DFT (r2SCAN) predicts that the Al2 As2 B1 P1 (11-20) surface (space group P3m1) (film 3.7 angstroms in thickness) has an ionization potential of 5.21 eV.
HSE12s gives a V_Si^{0} center (site 1 of 3) in La2 Ni3 Ru1 Si4 (space group P-4m2) (30 atoms/cell) a density of states within about 0.4 eV of the Fermi level of 0.370 states/eV per atom.